With DFT (r2SCAN), we obtain for YPtCu (space group Pnma) a density of 10.33 g/cm^3, an E_compound − E_competing phases of 29 meV atom⁻¹, a cohesive energy (E_coh) of 5.44 eV per atom and a density of states at the Fermi energy of 0.47 per eV per atom.

When Bi4Te3 (R-3m) is measured, the density is 8.45 g/cm³ (pilsenite). With DFT (LDA), we obtain for pilsenite (Bi4Te3) a density of 8.79 g/cm^3 and an E_compound − E_competing phases of 0 meV atom⁻¹.

With DFT (r2SCAN), we obtain for V3Mo2B6 (space group Cmmm) (spin-restricted) a density of 6.77 g/cm^3, a cohesive energy (E_coh) of 6.42 eV per atom and a density of states at the Fermi energy of 0.461 per eV per atom.

With DFT (r2SCAN), we obtain for CaHoNi2As2 (space group P6_3/mmc) a density of 7.05 g/cm^3, an E_compound − E_competing phases of 4 meV atom⁻¹ and a density of states at the Fermi energy of 0.38 per eV per atom.

Calculations on ZnIn2SnO6 (space group R3) with DFT (r2SCAN) yield a density of 7.02 g/cm^3, an E_compound − E_competing phases of 40 meV atom⁻¹ and a cohesive energy (E_coh) of 4.43 eV per atom.

Calculations on LiNdCu2P2 (space group P-3m1) with DFT (r2SCAN) yield a density of 6.01 g/cm^3, an E_compound − E_competing phases of -46 meV atom⁻¹ and a density of states at the Fermi energy of 0.07 per eV per atom.

With DFT (r2SCAN), we obtain for Pd2Se (space group Pnma) a density of 9.70 g/cm^3, an E_compound − E_competing phases of 103 meV atom⁻¹, a cohesive energy (E_coh) of 3.75 eV per atom and a density of states at the Fermi energy of 0.56 per eV per atom.

With DFT (r2SCAN), we obtain for CrNiP (space group Pnma) a density of 6.62 g/cm^3, an E_compound − E_competing phases of -121 meV atom⁻¹, a cohesive energy (E_coh) of 4.45 eV per atom and a density of states at the Fermi energy of 0.15 per eV per atom.